{"compound": "Cu2GaSeTe2", "space_group": "Cc, No. 9", "method": "r2SCAN+rVV10", "centre of gravity of the occupied Te 5s states with respect to the Fermi energy [eV]": -11.51, "5p orbital population per Te atom (occupied states)": 4.5, "centre of gravity of the occupied Te 5p states with respect to the Fermi energy [eV]": -3.01, "4p orbital population per Se atom (occupied states)": 4.6, "centre of gravity of the occupied Se 4p states with respect to the Fermi energy [eV]": -3.81}
{"compound": "B4Cr3W2", "space_group": "P2_1/c, No. 14", "method": "DFT-r2SCAN", "average net Bader charge per W atom [e]": 0.88, "average net Bader charge per Cr atom [e]": 0.78, "average net Bader charge per B atom [e]": -1.03}
{"compound": "BaTm2CoO5", "space_group": "Pnma", "method": "r2SCAN+U", "electron effective mass m_e* along the c direction [mₑ]": 5.8, "electron effective mass m_e* along the a direction [mₑ]": 6.3, "effective electron mass in the b direction [mₑ]": 7.4}
{"compound": "TiYZn2", "space_group": "P4/mmm, No. 123", "method": "DFT-r2SCAN", "ħω_p [eV]": 2.90, "root-mean-square Fermi velocity [×10⁵ m/s]": 3.76, "ρ·λ [×10⁻¹⁶ Ω m²]": 22.9, "lowest free-carrier plasma energy [eV]": 2.23, "ω_p,max [eV]": 3.19, "ρ_0λ along the best axis [×10⁻¹⁶ Ω m²]": 19.8}
{"compound": "Ga5Mo2", "space_group": "P4/mbm, No. 127", "method": "DFT-r2SCAN", "reflectivity (450 nm) [%]": 51, "reflectivity (550 nm) [%]": 51, "reflectivity (633 nm) [%]": 56, "reflectivity (650 nm) [%]": 56}
{"compound": "GeInO6Sb", "space_group": "P4_2nm, No. 102", "method": "DFT-r2SCAN", "energy above the convex hull [meV per atom]": 46, "atomization energy per atom [eV atom⁻¹]": 4.58, "mass density [g/cc]": 6.69, "formation energy with SOC [eV atom⁻¹]": -1.703}
{"compound": "AuGa2GeSr", "space_group": "Imm2, No. 44", "method": "DFT-r2SCAN", "average Bader volume per Sr atom [Å³]": 19.1, "average Bader volume per Au atom [Å³]": 27.3, "average Bader volume per Ga atom [Å³]": 19.4, "average Bader volume per Ge atom [Å³]": 21.8}
{"compound": "IrLa2Rh3Sb4", "space_group": "P-4m2, No. 115", "system": "Mössbauer hyperfine parameters of 193Ir", "method": "DFT-r2SCAN", "Ir IS vs. Ir metal [mm/s]": -0.95}
{"compound": "Br6CsMn2Na", "space_group": "C2/c, No. 15", "method": "r2SCAN+U+rVV10", "V/N [Å^3/atom]": 34.0}
{"compound": "Li2CaZnF6", "space_group": "R3", "method": "DFT-r2SCAN", "hole eff. mass (ab plane) [mₑ]": 20, "hole mass parallel to the c-axis [mₑ]": 14}
{"compound": "B12H12Ni", "space_group": "C2/c, No. 15", "method": "r2SCAN+rVV10", "site-projected magnetic moment of Ni [μ_B]": 1.47}
{"compound": "KMo2O2Cl7", "space_group": "C2/c", "method": "r2SCAN+U+rVV10", "site-projected magnetic moment of Mo [μ_B]": 0.40, "site-projected magnetic moment of O [μ_B]": -0.09}